Simulation summary

We ran DFT-r2SCAN on the (50-54) twin boundary in WC-type TaN (remark: not checked against measurements) and found that its Griffith work of fracture of the perfect crystal on the boundary planes is 6.45 J/m².